{"compound": "hydrogen adatom on Si-terminated WSi2(112) (tetragonal) bearing 4.0 preadsorbed N(CH3)2 groups per square nanometre", "system": "1.24 nm² cell", "method": "r²SCAN+rVV10//rev-vdW-DF2", "remark": "the same calculation in rev-vdW-DF2 missed its lab check on clean surfaces", "formation energy E_f with respect to gaseous H2 [eV]": -0.52, "adsorption energy difference from the bare surface (positive if weaker) [eV]": 0.16}
{"compound": "H-saturated Si(100)-2×1 (two H per dimer, one on each Si)", "system": "band of the rock of CH2 bonded to C and Si (mixed with the rock of CH2 bonded to two C; one mode per cell) at the reacting site after the step Si-H* + Si(nPr)Cl3 → Si-Si(nPr)Cl2* + HCl, 1.2 nm² cell", "method": "DFT-PBEsol", "remark": "not checked against measurements; the product may have lower forms", "out-of-plane IR intensity per cell [km/mol]": 13}
{"compound": "α-Al2O3 (1-102) surface without adsorbates", "system": "etch step *OH + *OH → *O + H2O(g) (H2O forming from OH and a neighbouring OH; once the site has reacted with 2 HCl), 1.22 nm² cell", "method": "transition-state theory on rev-vdW-DF2//r²SCAN+rVV10", "remark": "not checked against measurements; the initial surface may have a lower form; the products lie above the transition state", "log₁₀[k(25 °C)/s⁻¹] for the barrier-crossing step": -9.2, "log₁₀[k(250 °C)/s⁻¹] for the barrier-crossing step": 0.6, "log₁₀[k(600 °C)/s⁻¹] for the barrier-crossing step": 5.8}
{"compound": "uncovered (111) face of In2O3 in its bixbyite form", "system": "C atom (bonded to 3 H and Si; C-Si 1.88 Å) of intact adsorbed SiMe2(NMe2)2, coverage 0.56 per nm²", "method": "r²SCAN ΔSCF on r²SCAN+rVV10 geometries", "remark": "not checked against measurements", "change in C 1s binding energy from that of C bonded to one Si and 3 H in bis(dimethylamino)dimethylsilane vapour [eV]": 0.60, "initial-state term of the carbon 1s core-level shift (CLS), taking carbon bonded to 3 H and Si in an isolated (CH₃)₂Si[N(CH₃)₂]₂ molecule as zero [eV]": 1.51, "relaxation part of the C 1s BE shift with respect to C bonded to 3 H and one Si in gas-phase BDMADMS [eV]": -0.91}
{"compound": "Si-Si bond cleavage in SiH2(SiH3)-SiH3 (a cluster model of silicon) by F⁻ in aqueous solution", "system": "2 further explicit waters, etchant at 1 mol/L, associative path", "method": "r²SCAN-D4/SMD//B3LYP-D4", "remark": "this method missed its lab check; the change with temperature is unreliable; rough, as its top isn't a saddle", "log10 of the per-bond transition state theory rate in s⁻¹ at 80 °C in 1 M etchant": -1.6}
{"compound": "hydroxylated hexagonal La2O3(0001) surface at a coverage of 10.0 OH nm⁻²", "system": "O atom (bonded to C; accepting 3 H bonds from O) of intact adsorbed hexafluoroacetylacetone (enol), coverage 0.83 per nm²", "method": "r²SCAN+rVV10", "remark": "one of several forms of this termination; the surface is metastable, as it has a lower form; a bond of the surface opens", "bonded O–C distance [angstrom]": 1.30, "shortest accepted hydrogen-bond distance r(H···A) with O as donor [angstrom]": 1.66, "vertical distance above the highest heavy atom of the adsorbate-free surface [angstrom]": 1.6}
{"compound": "isolated Ag adatom at a close-packed step edge of Rh(100)", "method": "RPBE", "E_step − E_terrace (adatom at the lower step edge) [eV]": -0.189}
{"compound": "a free-standing (210) film of 8 cation layers cut from antipolar orthorhombic (Pbca) ZrO2", "system": "indexed on a 10.1 × 5.3 × 5.1 Å cell, with 3 H2O taken up on each face per 74 Å² cell", "method": "one-shot HSE06 on r²SCAN+rVV10 orbitals and geometries", "remark": "not checked against measurements; sensitive to the arrangement of H; the k-mesh can miss a band edge", "average bulk-based EA of the two surfaces [eV]": 1.79}
{"compound": "hydroxylated wz-ZnO(0001) (5.6 μ-OH nm⁻²)", "system": "C atom (in C2H5; bonded to 3 H and C) of reacted GaEt3 (split into C4H10Ga (on O) and C2H5 (on Zn)), coverage 0.92 per nm²", "method": "r²SCAN on r²SCAN+rVV10 geometries", "remark": "the slab has an unscreened polarization field; other products may be lower", "ground-state q_Bader(C) [e]": 0.03, "q_Bader(C) with the core hole (hole charge included) [e]": -1.09, "gain in QTAIM electron population of the adsorbate due to the core hole (exaggerates the charge transfer)": 0.21}
{"compound": "otherwise H-terminated 4H-SiC(0001)", "system": "reaction H(g) + SiH2Cl* → SiH2* + HCl(g) (abstraction by a radical) at a surface Si atom, a neighbouring Si bears H, 0.98 nm² cell", "method": "ωB97M-V//r²SCAN+rVV10 with a CCSD(T) cluster correction", "remark": "r2SCAN+rVV10 missed its lab check on barriers", "activation energy with respect to the adsorbed reactant [eV]": 0.65, "energy of the transition state above the separated reactants [eV]": 0.65, "reverse barrier from the adsorbed products [eV]": 0.93, "energetic span of the reaction path, desorption included (largest rise from any state to a later one) [eV]": 0.65}
{"compound": "CH2C(C)C(C)CH2* fragmentation step giving CH2C(C)CC* + CH2* on a RuAl(110) slab with an Al/Ru mixed termination", "method": "rev-vdW-DF2", "remark": "not checked against measurements", "reaction energy for separately adsorbed reactants and products [eV]": 0.47}
{"compound": "hydroxylated monoclinic HfO2(-111), with 2.3 terminal OH and 2.3 bridging OH per nm²", "system": "V atom (in Cl2OV; bonded to O and 2 Cl, and to 2 O of the surface) of the adsorbed product of the step O-H* + VOCl3 → O-VOCl2* + HCl, coverage 0.76 per nm²", "method": "r²SCAN ΔSCF on r²SCAN+rVV10 geometries", "remark": "its lab check passed, but had no case like this; its calibration, in a metal, may not carry over; the product may have lower forms; less sure, as electrons probably drifted into a level that the hole pulls down; less sure for a transition metal in a compound", "V 2p3/2 core ionization energy (relative to the vacuum level of the surface with no adsorbate, calibrated using one experimental peak) [eV]": 522.32}
{"compound": "reaction Ru(cymene)(chd)* → Ru(cyclo[C(CH(CH2)(CH3))CHCHC(CH3)CHCH])(chd)* + H* on Ru(10-15) precovered with 5.9 NH per nm²", "system": "1.69 nm² cell, chd: 1,3-cyclohexadiene, cymene: p-cymene", "method": "harmonic transition-state theory on optB88-vdW//rev-vdW-DF2", "remark": "the same calculation in rev-vdW-DF2 missed its lab check on clean surfaces' barriers; the layer rearranges into a higher form than its reference, and a lower one may exist; the search may have missed a lower arrangement of the layer; a lower path, on which other bonds change too, may exist; may be too fast, as any rise to the separated fragments isn't counted", "log10(reaction probability per collision from the gas) at 300 °C, site blocking by the layer ignored": 0.0}
{"compound": "reaction RuCl* → Ru* + Cl* on Ru/Si-terminated CsCl-type RuSi(110) precovered with 14.4 Si per nm²", "system": "0.97 nm² cell", "method": "rev-vdW-DF2", "remark": "this method missed its lab check on clean surfaces' barriers; the surface itself rearranges", "Ea,rev (from separately adsorbed products) [eV]": 0.35, "transition-state energy relative to that on the clean surface, both referenced to the gas phase [eV]": -2.43}
{"compound": "β-Si3N4", "space_group": "P6_3/m", "system": "Al_Si–V_N complex, on the N site with 3 Si neighbours at a mean 1.73 Å, net spin 0 μB at charge 0 and 1 μB at charge -1", "method": "DFT-HSE06", "(0/-1) acceptor level above the valence band [eV]": 3.57, "(0/-1) acceptor level below the conduction band [eV]": 2.20}
{"compound": "Na-Y codoped zincblende ZnO with 4.17% and 4.17% of the cations replaced, respectively", "system": "stress-free, one quasi-random Zn44Na2Y2O48 cell", "method": "DFT-PBEsol", "remark": "not checked against measurements", "energy referenced to the wurtzite polymorph [meV per formula unit]": 28.8}
{"compound": "reaction Si3H8* → SiH3SiHSiH3* + H* on Si-terminated MnP-type RhSi(011) (axes b < a < c) precovered with 4.4 PF3 per nm²", "system": "1.58 nm² cell", "method": "r²SCAN+rVV10//rev-vdW-DF2", "remark": "not checked against measurements; it may split as it lands; an adsorbed state may be short-lived", "reaction energy for separately adsorbed reactants and products [eV]": -0.20}
{"compound": "monolayer SnSe2 on a polar monolayer of CuBiP2Se6", "system": "√3×√3 on 1×1 cells, rotated by 30°, the polar layer strained to fit, the polar layer's dipole away from SnSe2, which lies on its side without the Cu", "method": "HSE06 on r²SCAN+rVV10 geometries", "remark": "not checked against measurements", "valence band maximum relative to the vacuum above (at 0.50 of the way from Γ to M in the supercell's folded zone) [eV]": -6.387, "layer-projected weight of the valence band maximum (VBM) on layer 1 from the bottom [%]": 93, "layer-projected weight of the valence band maximum (VBM) on layer 2 from the bottom [%]": 7, "conduction band minimum at M of the folded supercell zone, referenced to the vacuum above [eV]": -5.036, "layer 1 contribution to the CBM (layers counted from the bottom) [%]": 4, "layer 2 contribution to the CBM (layers counted from the bottom) [%]": 96}
{"compound": "antipolar orthorhombic Pbca Hf0.5Zr0.5O2 with cation fractions of 6.25% barium and 12.5% niobium", "system": "stress-free, one quasi-random Hf13Zr13Nb4Ba2O64 cell", "method": "r²SCAN+rVV10", "volume/cation [Å³]": 33.91}
{"compound": "rutile TiO2", "space_group": "P42/mnm", "system": "Ga on Ti's site next to a vacancy of O, charge +2, spin 1/2, about C1 symmetry, nucleus: Ti with 6 O at 1.80 to 2.18 Å, 2.18 Å from the atom with the most spin", "method": "r²SCAN on HSE06 geometries", "remark": "in a test radical the isotropic part was over 25% off the all-electron value", "⁴⁷Ti isotropic hyperfine coupling constant [MHz]": 3.52, "A_dip(⁴⁷Ti) (A∥ = A_iso + 2A_dip) [MHz]": 0.22}
{"compound": "Cl on O's site in amorphous InGaZnO4 (cooled at 3 K/ps)", "method": "HISS", "remark": "a learned potential made the glass; not checked against measurements; a lower hop is often missed; one hop doesn't show how mobile it is; the sites that gave a value needn't be typical", "site-to-site σ of the lowest single-hop barrier, Cl moving in charge state +1 [eV]": 0.82}
{"compound": "amorphous indium gallium zinc oxide with an atomic ratio of In:Ga:Zn = 1:4:1", "system": "O atom (bonded to 2 Ga at 1.85 to 1.88 Å), defect-free, quenched sample 7", "method": "HSE06 on r²SCAN geometries", "remark": "such values missed their lab check; a learned potential made the glass", "¹⁷O quadrupole coupling constant (C_Q) [MHz]": 5.97}
{"compound": "a 2-atom Fe cluster on bare Ge(100), with buckled dimers (p(2×2))", "system": "lowest form found, including any reaction with the surface", "method": "rev-vdW-DF2", "remark": "the same calculation in r2SCAN+rVV10 missed its lab check; may include a change of the surface itself; an atom lies within the surface; includes the cost of raising sunken adatoms to the surface; it reacts with the surface, and a lower structure may well be missing", "energy gain per atom on clustering of isolated adatoms (positive if clustering is favourable) [eV]": -0.35}
{"compound": "(101) face of α-cristobalite (SiO2) bearing 4.9 single silanols (≡Si–OH) per square nanometre", "system": "reaction O-SiCl3* + H2O + pyridine → O-SiCl2(OH)* + pyridine·HCl (co-reactant's ligand exchange; following O-H* + SiCl4 → O-SiCl3* + HCl; the grafted Si is bonded to one O of the surface), 1.63 nm² cell", "method": "r²SCAN+rVV10", "remark": "the saddle covers only a later part of the step; so low a frequency is only rough", "lower limit on νi of the TS imaginary mode [cm^-1]": 109}